Computed values

r²SCAN run on Mg4Pd5Sn4 (R3m) finished: average partial charge on magnesium by Bader partitioning = 1.59 e, average partial charge on palladium by Bader partitioning = -1.31 e, average partial charge on tin by Bader partitioning = 0.05 e